Simulation summary

BaF2 in P63/mmc was studied in HSE, where its computed lowest direct bandgap equals 8.21 eV, its theoretical density equals 5.64 g/cc and its energy above the convex hull of competing phases equals 134 meV atom⁻¹. Experimentally, BaF2 (Fm-3m) has a density of 4.89 g/cm³ (undoped). Experimentally, BaF2 (fluorite, Fm-3m) has a smallest direct gap of 11.0 eV (single crystal, Γ15-Γ1 interband transition, above exciton peak, reflection spectra). K2Cr3F9 in Cm was studied in r²SCAN+U, where its computed lowest direct bandgap equals 0.24 eV.